Q: What does r2SCAN on HSE06 geometries give for Zn on In's site in bixbyite In2O3 (Ia-3) (charge +1, spin 1, on the In site with 6 O at a mean 2.19 Å, about C2 symmetry) (remark: a lower, rearranged state exists)?
A: The total net spin on indium atoms is -0.05 electrons, the total net spin on oxygen atoms is 2.03 electrons and the total net spin on zinc atoms is 0.02 electrons.

Q: What does r2SCAN on HSE06 geometries give for the complex formed by a vacancy on the P sublattice and a vacancy on the In sublattice (V_P–V_In) in zinc-blende indium phosphide (F4̄3m) (charge -1, spin 1/2, about C3v symmetry) (remark: this charge is never the stable one)?
A: The total net spin on indium atoms is 0.67 electrons and the total net spin on phosphorus atoms is 0.33 electrons.